c-boron nitride, La_B defect, charge state q = 0; GGA-PBEsol (remark: from a small supercell, whose images affect the defect strongly); d(La–N) for the 4 closest N atoms: 2.03 Å; longitudinal force constant ΦL(La–N) for the 4 N atoms nearest to La: 23.0 eV/Å²